Computed values

Compound & Symmetry & System & Theory & Remark & Result \\
\hline
Re1 W2 & - & film, in (001) orientation,, approx. thickness: 13 Å, orientation: {110} (parent cubic basis), substitution: Mo for outermost W & r2SCAN & - & N(EF) 0.885 states/eV per atom \\
TlGaTeS & R3m & sheet, 2 layers & PBEsol+D3(BJ)-ATM & - & N(EF) 0.263 states/eV per atom \\
orthorhombic Ca1 Hf1 Si2(010) slab & Amm2, orthorhombic & 4.0 Å slab & rVV10 & - & N(EF) 0.879 states/eV per atom \\
face-centered cubic Rh & - & - & PBEsol+SOC & - & N(EF) 1.276 states/eV per atom; mean magnitude of the group velocity on the Fermi surface 6.128 10⁵ m/s \\
monoclinic Cr2 Ni1 Te4(001) slab & C2/m, monoclinic & 11.9 Å slab & PBE & - & N(EF) 0.902 states/eV per atom; degree of spin polarisation around EF 15.54 %; largest local spin magnetic moment μ_spin 3.062 μB \\
orthorhombic Mo1 Ta1(100) slab & Cmmm, orthorhombic & 9.7 Å slab & PBE & - & N(EF) 1.257 states/eV per atom \\
orthorhombic Ag1 Si4 & Fmmm, orthorhombic & - & SCC-DFTB (tight binding) & - & N(EF) 0.442 states/eV per atom \\
tetragonal Co1 Ga2 Ru1 & P4/mmm, tetragonal & - & LDA & - & N(EF) 0.537 states/eV per atom; mean magnitude of the group velocity on the Fermi surface 3.733 10⁵ m/s \\
Ag & Fm-3m & (110) surface, 7.2 Å film & SCC-DFTB (tight binding) & - & N(EF) 0.312 states/eV per atom \\
monoclinic Fe1 Nb1 Se4 & Cm, monoclinic & ultrathin sheet, 2-layer slab & LDA & doubtful & N(EF) 0.329 states/eV per atom \\
trigonal Co2 Ru1(0001) slab & P-3m1, trigonal & 12.2 Å slab & PBEsol & not the ground state; doubtful & N(EF) 1.576 states/eV per atom; degree of spin polarisation around EF -34.38 % \\
hexagonal Cd1 In3(0001) slab & P6_3/mmc, hexagonal & 5.4 Å slab & PBE & doubtful & N(EF) 0.404 states/eV per atom \\
trigonal Al2 Si2 Y1 & P-3m1, trigonal & - & r²SCAN+SOC & - & N(EF) 0.300 states/eV per atom \\
CsK4 & C2/m & (010) surface, 7.4 Å film & WC & - & N(EF) 0.614 states/eV per atom \\
TiNbS4 & Cmmm & (010) surface, 8.4 Å film & PBEsol & - & N(EF) 0.618 states/eV per atom \\
cubic Ru2 Sc1 Ta1(110) slab & Fm-3m, cubic & 8.9 Å slab & r²SCAN+SOC & doubtful & N(EF) 0.428 states/eV per atom \\